| Crystal | Space group | measured | Method | Remark | Enthalpy of formation [eV atom⁻¹] |
|---|---|---|---|---|---|
| trigonal Au₃CuSn₄ | P3̄m1, #164 | - | PBEsol | - | -0.2 |
| orthorhombic Cs₅LiS₆ | Amm2, #38 | - | SevenNet-0+D3(BJ) (machine-learned potential) | doubtful: it relaxed to a cell whose proportions differ from the given one's by over 8% | -1.0 |
| YMnSi | P4/nmm | - | PBE | - | -0.6 |
| tetragonal zirconium titanate (ZrTiO₄) | P4̄m2, #115 | ZrTiO4 (Pbcn): formation enthalpy -2024.1 kJ/mol (298 K) | WC | doubtful: it includes the strain energy of another functional's geometry | -3.3 |
| Au4SnSb | R3 | - | r2SCAN | - | 0.1 |
| monoclinic Sn₃Si₄C₅Ge₂ | Cm, #8 | - | PBE | - | 0.4 |
| Ti2Mo2CN | I-4m2 | - | PBEsol | - | -0.7 |
| tetragonal Mg₄ZnO₅ | I4/m, #87 | - | r2SCAN | doubtful: it includes the strain energy of another functional's geometry | -2.7 |
| monoclinic TaSiC₂ | Pm, #6 | - | PBE | - | 0.1 |
| ZnN2H4S | P21 | - | PET-OMAD-S (machine-learned potential) | - | -0.4 |
| monoclinic AlGa₂N₃ | Cm, #8 | - | SevenNet-l3i5 (machine-learned potential) | - | -0.8 |
| hexagonal K₅AgTe₃ | P6̄2m, #189 | - | SevenNet-l3i5 (machine-learned potential) | - | -0.8 |
| GeSi9 | R3m | - | PET-OMAD-S (machine-learned potential) | - | 0.0 |
| monoclinic WMoS₄ | Pm, #6 | - | LDA | doubtful: it includes the strain energy of another functional's geometry | -0.9 |
| trigonal Ti₄Mo₂CN | P3̄m1, #164 | - | LDA | doubtful: it includes the strain energy of another functional's geometry | -0.7 |
| CuAlOSe | R3m | - | PBE+D3(BJ) | - | -0.8 |
| VMnAl2B2 | Amm2 | - | PBE | doubtful: it includes the strain energy of another functional's geometry | -0.4 |
| ZnSnN2 | R-3m | - | PBE+D3(BJ) | - | 0.0 |
| hexagonal hafnium monocarbide (HfC) | P6₃/mmc, #194 | HfC (cubic, Fm-3m): formation enthalpy -225.9 kJ/mol (298 K) | MACE-MPA-0 (machine-learned potential) | - | -0.7 |
| orthorhombic titanium disilicide (TiSi₂) | Immm, #71 | TiSi2 (orthorhombic, Fddd): formation enthalpy -42.9 kcal/mol | PBEsol | - | -0.5 |
| rhombohedral Pb₆ZnSe₇ | R3̄m, #166 | - | r2SCAN | doubtful: it includes the strain energy of another functional's geometry | -0.6 |
| orthorhombic chromium sulfur bromide (CrSBr) | Pmmn, #59 | - | rev-vdW-DF2 | - | -0.9 |
| cubic NiPtCuAl | F4̄3m, #216 | - | r2SCAN+rVV10 | doubtful: it includes the strain energy of another functional's geometry | -0.5 |
| monoclinic GaYN₂ | Cm, #8 | - | LDA | - | -1.4 |
| tetragonal BaCaTi₂O₆ | I4̄2m, #121 | - | PBEsol | - | -3.2 |
| rhombohedral Ta₈C₅ | R3̄m, #166 | - | SevenNet-l3i5 (machine-learned potential) | - | -0.6 |
| trigonal WReS₃Te | P3m1, #156 | - | PBE+D3(BJ) | - | -0.5 |
| WTaS2Se2 | Pm | - | optB88-vdW | doubtful: it includes the strain energy of another functional's geometry | -0.9 |
| CuAu-ordered copper indium diselenide | - | CuInSe2 (I-42d): formation enthalpy -200 kJ/mol | PBEsol | - | -0.4 |
| orthorhombic ZrTi₂V₂N₅ | Immm, #71 | - | PBE | - | -1.4 |
| La2ScAlO6 | R-3 | - | PBEsol | - | -3.5 |
| monoclinic HfW₃Mo₂N₆ | C2/m, #12 | - | PBE | - | -0.5 |